At the r²SCAN level, AlIn3SbTe3 [Immm] shows an average bond length from Al to its 6 closest atoms of 2.997 angstrom.